Computed values

1. cubic BaF2 [Fm-3m]: the study of doping limits (r²SCAN+rVV10, against HSE06's band edges) n-type Fermi-level pinning position below the conduction band edge 0.61 eV, p-type Fermi-level pinning energy above the valence-band maximum 0.16 eV